KGaGeSe2S2 (C2)
functional: optB88-vdW
E_mix (ref. KGaGeS4 and KGaGeSe4, both I-4): 2.565 meV atom⁻¹